Calculations on LiBr·H2O (Cmcm, no. 63) (ion: Li, by: vacancy, directions: 3) with r²SCAN (on a learned potential's structures, which DFT didn't relax again where its forces were small, with any size correction from that potential's own relaxations) yield a migration barrier E_m for 3D Li diffusion by the vacancy mechanism of 0.28 eV.